First-principles data

According to rev-vdW-DF2, the band of the antisymmetric Si-O stretch of O bonded to two Si (one mode per cell) at the reacting site after the step O-H* + SiMe3(OMe) → O-SiMe2(OMe)* + CH4 on (101) surface of α-cristobalite SiO<sub>2</sub> with 4.9 Q³ silanols/nm² (1.6 nm² per periodic cell) (remark: such values missed their lab check in r2SCAN+rVV10; the product may have lower forms) has a harmonic vibrational frequency of 1150 cm^-1.